Task: estimate the r²SCAN result for the CaInAlS₄ (001) surface (Cmcm) (terminated by a half layer of Ca, with S beneath).
Answer: specific surface energy 0.55 J m⁻²

Q: What does r²SCAN with HSE06 band edges give for an In vacancy defect in CuInZrSe₃ (Cmcm) (Δμ at the growth limit of lowest defect ΔH_f)?
A: The formation energy with the Fermi level at midgap is -0.27 eV.

Task: estimate the r²SCAN result for a neutral O vacancy defect in apatite-type Sr₅V₃O₁₂F (O-rich chemical potentials, position 12i, (x, y, z) = (0.09, 0.34, 0.57)).
Answer: defect formation enthalpy ΔH_f 5.38 eV

Task: estimate the r²SCAN+rVV10 with HSE06 band edges result for a H vacancy defect in HTeO₃ (Pna2₁) (4a (0.25, 0.39, 0.2)) (remark: From another starting structure this defect rearranged the whole cell, so a lower form exists, its energies are upper limits, and its levels may be wrong).
Answer: E(0/-1) - E_VBM 1.00 eV and E_CBM - E(0/-1) 2.96 eV

Task: estimate the r²SCAN+rVV10 with HSE06 band edges result for Sm at the Cd position in ordered CdTe₀.₅Se₀.₅ (I4̄2d) (Δμ at the growth limit of lowest defect ΔH_f).
Answer: formation energy with the Fermi level at midgap 1.04 eV

Q: What does HSE give for the vacancy-H pair (v_Al–Hᵢ) in AlAs (remark: v_Al–H_i can rearrange into a lower defect; another spin is within 0.1 eV)?
A: The spin magnetic moment in the 0 charge state is 2 Bohr magnetons.

Q: What does r²SCAN give for the Ti₂InN MAX phase (101̄1) surface (terminated by a half layer of N, with In beneath)?
A: The isotropic surface stress f (tensile positive) is 1.1 N/m.

Q: What does r²SCAN+rVV10 with HSE06 band edges give for a H vacancy defect in C₈H₂₀Cl₄N₂Pb (P2₁/c) (4e site (0.48, 0.71, 0.28), in equilibrium with the decomposition products of the host) (remark: further charges may be stable; By its imaginary polar vibration the perfect crystal would distort at 0 K, and these numbers are for the undistorted form)?
A: The formation energy at the VBM for charge state +1 is 1.04 eV, the formation energy at the VBM for charge state 0 is 1.72 eV and the formation energy at the VBM for charge state -1 is 5.54 eV.

Task: estimate the r²SCAN+rVV10 with HSE06 band edges result for interstitial Te in Mg2TeSe (Cm).
Answer: unpaired-electron count n_unp at a net charge of +2 0.00, unpaired-electron count n_unp at a net charge of 0 0.00 and unpaired-electron count n_unp at a net charge of -1 1

Q: What does r²SCAN+rVV10 give for TlHgPS₄ (P2₁/m)?
A: The formation energy from the elements is -0.33 eV/atom.

Q: What does HSE give for Cu₂Ga₂Se₇Cl₈ (C2/c)?
A: The calculated monolayer energy gap is 2.74 eV.

Task: estimate the r²SCAN with HSE06 band edges result for Ga on Ge's site in half-Heusler TiPtGe (F-43m) (in the growth that favours it most).
Answer: formation energy with the Fermi level at midgap -0.25 eV